Simulation summary

When Y3ScSi6N8O6 (Cm) is calculated with DFT-PBEsol, the cell volume per atom is 11.5 Å3/atom.
We ran PET-OMat-S (machine-learned potential) on the (010) surface of InGa2AlP4 (Cm) (7.8 Å film) and found that its surface energy is 0.62 J/m².
We ran DFT-PBEsol on neutral antisite hafnium on the zirconium sublattice (site 2 of 2) in HfZr3O8 (I-42m) (24-atom cell) and found that its mean radial displacement of the defect's first coordination shell (positive outward) is -0.016 angstrom and its largest host-atom relaxation distance is 0.017 angstrom.
We ran DFT-PBE on Ag2ClBr (R-3m) and found that its cell volume per atom is 23.4 Å3/atom.
We ran MACE-MPA-0 (machine-learned potential) on K2Li8TaNbO10 (P1) and found that its G_VRH is 39.24 GPa, its polycrystalline Young's modulus (Hill) is 97.71 GPa, its max. Γ phonon freq. (computed cell) is 773.0 cm^-1, its ΔH_mix relative to KLi4NbO5 (P-1) and KLi4TaO5 (P-1) is -0.365 meV atom⁻¹, its Poisson's ratio (Hill) is 0.245 and its longitudinal wave velocity of the polycrystalline aggregate is 5.585 km/s.
We ran DFT-r2SCAN on the (110) surface of α′-CoFe (10.0 Å film) and found that its magnetic moment per atom is 2.37 μB per atom.
When a (11-20)-cut slab of Ga3Al2Sb5 (about 9 Å thick ({110} on the underlying cubic axes), with P for the outermost Sb) is calculated with DFT-PBE, the electron affinity is 4.47 eV.
We ran HSEsol on a neutral lithium vacancy (2-fold site) in Li6O2ClBr (P4/mmm) (30-atom cell) and found that its calculated largest gap near E_F is 5.097 eV, its calculated energy of the lowest unoccupied state relative to the highest occupied state is 0.272 eV, its total spin magnetic moment of the cell is 1 μB and its highest spin moment of any atom is 0.364 μB.
We ran DFT-PBE on anti-CdI2-type Ti2O (P-3m1) and found that its a is 2.979 angstrom and its c-axis lattice parameter is 4.809 angstrom. Experimentally, it has a = 2.96 Å (anti-CdI2 type, 298 K).
When a nanosheet of NbWS4 (Pm) (1 layer) is calculated with PBE+D3(BJ), the cleaving energy is 0.61 J/m².
When a niobium atom occupying a titanium lattice site in 1T-titanium(IV) selenide (under -3.6% of biaxial strain in the (0001) plane, 1 in 9) is calculated with MACE-MPA-0 (machine-learned potential) (remark: doubtful: it includes the strain energy of another functional's geometry), the substitutional energy is 0.76 eV.
When Zr substituting for Hf (site 2 of 4) in Hf4N3 (R3m) (25% Zr) is calculated with rev-vdW-DF2 (remark: doubtful), the mean density of states in a window of roughly ±0.4 eV centred on E_F is 0.453 states/eV per atom.
We ran DFT-r2SCAN on the (100) surface of O'3-sodium nickel dioxide (10.1 Å film) and found that its highest spin moment of any atom is 0.854 μB.
We ran DFT-PBEsol on VTiCN (R3m) and found that its calculated bandgap energy is 0.00 eV.
We ran DFT-r2SCAN on YLu3Ni4Sb4 (P-43m) and found that its electron effective mass m* is 0.71 m_0.
We ran PET-OMat-S (machine-learned potential) on the (001) surface of VW2Si6 (Immm) (9.5 Å film) and found that its surface energy is 2.62 J/m².